First-principles data

| crystal | symmetry | theory | remark | highest Γ-point phonon frequency [cm-1] |
|---|---|---|---|---|
| BaCuO2 | #51 | MACE-MPA-0 (machine-learned potential) | without LO-TO splitting | 462 |